Simulation summary

[mBEEF] hexagonal NbAl2 (P6_422): density of states within about 0.2 eV of the Fermi level = 0.781 states/eV per atom
[LDA] ZrTi3Si3Ge (Pm), +1.8% shear strain between [100] and [010]: density of states within about 0.2 eV of the Fermi level = 0.394 states/eV per atom
[r2SCAN] rhombohedral FeHfF6 (R-3): density of states within about 0.2 eV of the Fermi level = 0.919 states/eV per atom, spin polarisation near the Fermi level = -100 %, largest spin moment on one atom = 3.658 μB
[SCAN] tetragonal Nb8Ru (I4/mmm): density of states within about 0.2 eV of the Fermi level = 0.955 states/eV per atom
[WC] Fe7InN2 (P4/mmm): density of states within about 0.2 eV of the Fermi level = 0.952 states/eV per atom, spin polarisation near the Fermi level = -46.98 %, largest spin moment on one atom = 2.572 μB
[BEEF-vdW] tetragonal Ag2CuSbTe4 (I-42m): density of states within about 0.2 eV of the Fermi level = 0.512 states/eV per atom
[r2SCAN] BaSr2Ca3 (P4/mmm), -2% biaxial strain in the (100) plane: density of states within about 0.2 eV of the Fermi level = 1.372 states/eV per atom, energy relative to the unstrained cell = -0.339 meV/atom, mean in-plane stress, positive in tension = -0.011 GPa
[PBEsol] Ti2VSi3 (Amm2), -0.5% biaxial strain in the (010) plane: density of states within about 0.2 eV of the Fermi level = 0.662 states/eV per atom, energy relative to the unstrained cell = 0.494 meV/atom, mean in-plane stress, positive in tension = -1.119 GPa
[LDA] Mn2Nb2Cr3Ru (Pmmm) (remark: doubtful): density of states within about 0.2 eV of the Fermi level = 0.771 states/eV per atom, spin polarisation near the Fermi level = 39.30 %, largest spin moment on one atom = 2.600 μB
[r2SCAN] cubic MgIrNiGa (F-43m): density of states within about 0.2 eV of the Fermi level = 0.426 states/eV per atom, mean Fermi velocity = 5.112 10⁵ m/s, shear modulus (Hill average) = 50.15 GPa, Young's modulus (Hill average) = 137.0 GPa, elastic constant C11 = 193.1 GPa, elastic constant C12 = 159.4 GPa
[vdW-DF-cx] tetragonal ordered Hf0.8Zr0.2Ag (P4/mmm) (remark: doubtful): density of states within about 0.2 eV of the Fermi level = 0.991 states/eV per atom
[PBEsol] rhombohedral LiIr2AgO6 (R3): density of states within about 0.2 eV of the Fermi level = 0.625 states/eV per atom
[r2SCAN] tetragonal UPtGa5 (P4/mmm): density of states within about 0.2 eV of the Fermi level = 0.780 states/eV per atom, spin polarisation near the Fermi level = 59.17 %
[r2SCAN] hexagonal ScAl2Ga6 (P6/mmm): density of states within about 0.2 eV of the Fermi level = 0.399 states/eV per atom
[SCAN] tetragonal CuInSn (P4mm): density of states within about 0.2 eV of the Fermi level = 0.382 states/eV per atom
[LDA] Ru2CuAl (P4/mmm): density of states within about 0.2 eV of the Fermi level = 0.828 states/eV per atom, mean Fermi velocity = 3.888 10⁵ m/s